{"formula": "AlN (aluminum nitride)", "case": "vanadium substituting for Al, Q = +1, S = 1/2, point group ~Cs", "xc": "PBEsol on HSE06 geometries", "remark": "not a gapped ground state in this method; sensitive to the k-mesh", "total net spin on aluminum atoms [electrons]": 0.05, "total net spin on nitrogen atoms [electrons]": 0.03, "total net spin on vanadium atoms [electrons]": 0.92}
{"formula": "alpha-alumina", "case": "Cu_{i}-Zn_{Al} complex, q = +1, S = 1/2, approximately C1 symmetry", "xc": "r²SCAN on HSE06 geometries", "total net spin on aluminum atoms [electrons]": 0.00, "total net spin on copper atoms [electrons]": 0.63, "total net spin on oxygen atoms [electrons]": 0.38, "total net spin on zinc atoms [electrons]": 0.00}